Computed values

1. VPt<sub>3</sub>Se<sub>5</sub>Te<sub>3</sub> (P3m1, No. 156), In replacing Pt (site 3 of 3), 1 of 9 replaced: r2SCAN+D3(BJ) lattice constant a 3.822 Å, lattice constant c 21.67 Å, mean distance from the doped site to its 6 nearest neighbours 2.799 Å, change in volume per atom 2.579 %
2. Ni<sub>7</sub>Cu<sub>5</sub> (Pmm2, No. 25): MACE-MPA-0 (machine-learned potential) shear modulus (Hill average) 72.21 GPa, Young's modulus (Hill average) 189.5 GPa, Poisson's ratio (Hill average) 0.312, longitudinal speed of sound in a polycrystal 5.449 km/s, transverse speed of sound in a polycrystal 2.849 km/s, elastic Debye temperature 422.4 K
3. Ba<sub>2</sub>MgAu, thin film exposing the (110) face, about 8 Å thick, orientation given in the ordered crystal's axes, with nickel in place of the outermost gold: r2SCAN density of states within about 0.2 eV of the Fermi level 1.022 states/eV per atom
4. Sb2AsS2 (C2/m), Ag substituting for Sb (3-fold site), 1 in 12: vdW-DF-cx (remark: doubtful: it includes the strain energy of another functional's geometry) substitution energy 1.6 eV
5. SrAg2SnS4 (I222): r2SCAN bulk modulus 42 GPa
6. V<sub>2</sub>MoSi (P4<sub>2</sub>/mmc, No. 131), neutral Si on the vanadium site, 32-atom supercell, referenced to the pure elements: r2SCAN formation energy 1.1 eV
7. Nb<sub>2</sub>Pt<sub>3</sub> (Immm, No. 71), (001) face, 7.1 Å thick film: PBEsol surface energy 2.8 J/m2
8. SnGeBi4Se8 (Cm): PET-MAD-S 1.6+D3(BJ) (machine-learned potential) shear modulus (Hill average) 18.94 GPa, Young's modulus (Hill average) 48.03 GPa, Poisson's ratio (Hill average) 0.268
9. PbSnSSe (R3m, No. 160): r2SCAN formation energy -0.5 eV/atom
10. Zr<sub>5</sub>NbC<sub>5</sub> (C2/m, No. 12), (100) face, 9.8 Å thick film: r2SCAN density of states within about 0.2 eV of the Fermi level 0.395 states/eV per atom
11. Pb5Se2Te3 (I4/mmm), (100) surface, 6.7 Å film: PBEsol work function 4.3 eV
12. HfTaSe<sub>3</sub>Te (P3m1, No. 156), neutral Ta on the Hf site, supercell of 24 atoms: r2SCAN density of states within about 0.4 eV of the Fermi level 0.432 states/eV per atom
13. Pd<sub>4</sub>Sn (Fdd2, No. 43), (100) face, 7.2 Å thick film: r2SCAN (remark: doubtful: the cells may differ in a second way, such as a distortion that only some of them made, so their differences needn't come from the stated change) surface energy 1.1 J/m2
14. Ge<sub>3</sub>N<sub>4</sub>, thin film exposing the (0001) face, approx. thickness 8 Å, Sb instead of the outermost N: MS2 ionization energy 5.3 eV
15. In<sub>2</sub>GaAlAs<sub>4</sub> (P3m1, No. 156), Zn replacing Al, 1 of 4 replaced: PET-MAD-S 1.6 (machine-learned potential) substitution energy 0.9 eV
16. Ir<sub>4</sub>Ni (I4/m, No. 87), (100) face, 11.9 Å thick film: vdW-DF-cx (remark: doubtful: it includes the strain energy of another functional's geometry) surface energy 3.7 J/m2
17. W2P3 (C2/m), (001) surface, 7.6 Å film: r2SCAN surface energy 1.9 J/m2
18. ordered Ge<sub>0.2</sub>Si<sub>0.8</sub>O<sub>2</sub> (Cm, No. 8), F replacing O (site 3 of 7), 1 of 20 replaced: HSE06 theoretical widest gap near the Fermi level 3.955 eV, theoretical gap between filled and empty levels 1.413 eV, net spin moment of the cell 1 μB, largest spin moment on one atom 0.186 μB
19. KSn<sub>2</sub>Se<sub>4</sub> (Cm, No. 8): LC-ωPBE theoretical band gap 6.7 eV
20. Nb<sub>6</sub>C<sub>3</sub>N (R3, No. 146): r2SCAN lattice constant a 5.427 Å, lattice constant c 15.12 Å
21. Sc<sub>2</sub>NiIn (P4/mmm, No. 123), (110) face, 4.5 Å thick film: r2SCAN surface energy 1.1 J/m2
22. ScPt<sub>2</sub>Si<sub>2</sub> (P4/nmm, No. 129), (100) face, 7.7 Å thick film: r2SCAN surface energy 1.6 J/m2
23. TaW6Al (P4/mmm), Zn substituting for Al, 1 in 4: PBEsol density of states within about 0.4 eV of the Fermi level 0.693 states/eV per atom
24. In4GaP5 (I-4m2), (100) surface, 8.2 Å film: r2SCAN+D3(BJ) ionization energy 5.4 eV